DFT results

Calculations on B1 tantalum(IV) carbide with r²SCAN+rVV10 yield a formation energy of -0.72 eV per atom. Experimentally, it has a formation enthalpy of -143.6 kJ/mol (298 K).